Calculated properties

interstitial N at the metastable form of the coincidence interface of NiAl(110) with N-terminated wurtzite AlN(000-1), ground-state solute site, one solute per 0.93 nm² of interface, lattice-matched at 8:11 surface cells with a 12.4° twist, AlN strained by 3.7% and -2.7%
functional: DFT (r2SCAN)
remark: an idealized interface, with no sites tried inside the AlN; the clean interface may be only metastable
shortest N-Al distance from the solute: 1.94 Å
shortest N-Ni distance from the solute: 2.07 Å
Bader charge of the N solute: -2.30 e
Voronoi volume of the N solute: 9.0 Å³

interstitial N at the coincidence interface of Al-terminated θ-CuAl2(001) with Ti(0001), most stable site, one solute atom per 1.08 nm², matched at 3:15 surface cells, rotated by 15°, Ti strained by 0.1% and -3.6%
functional: DFT (r2SCAN)
remark: an idealized interface, with no sites tried inside the Ti; the partner has distorted; the host has moments that may be an artifact; the interface was relaxed in a higher electronic state
shortest N-Al distance from the solute: 2.01 Å
shortest N-Ti distance from the solute: 2.03 Å
Voronoi volume of the N solute: 9.0 Å³